We ran DFT (LDA) on a sheet of BrPV (-1% biaxial strain in its plane) (remark: doubtful: the smearing may have much effect on the result) and found that its largest spin moment on one atom is 0.002 μB.
When MnZnS2 (space group Cm) (+0.75% biaxial strain in the (001) plane) is calculated with DFT-PBEsol, the largest spin moment on one atom is 4.008 μB, the energy relative to the unstrained cell is 0.622 meV/atom and the mean in-plane stress, positive in tension is 0.762 GPa.
We ran SCAN on Mn2STe (space group No. 156) and found that its largest spin moment on one atom is 4.098 μB.
When FeTe2Zn (space group No. 115) (+3.6% uniaxial strain along [110]) is calculated with r2SCAN+rVV10 (remark: doubtful: the cells may be in different spin or electronic states, so their differences needn't come from the stated change), the largest spin moment on one atom is 3.135 μB.
When CdMnTe2 (space group R3m) is calculated with PBE0 (remark: not the ground state), the largest spin moment on one atom is 4.526 μB.
We ran LDA+U on HfO8TiV2 (space group No. 8) and found that its largest spin moment on one atom is 1.003 μB.
We ran DFT-PBEsol on CaCl5Ti (space group No. 15) (+1.5% uniaxial strain along [001]) and found that its largest spin moment on one atom is 0.762 μB, its energy relative to the unstrained cell is 0.836 meV/atom and its uniaxial stress, positive in tension is 0.904 GPa.
When O5VW (space group No. 31) (on the lattice of SnWO5) is calculated with DFT-PBE, the largest spin moment on one atom is 0.915 μB.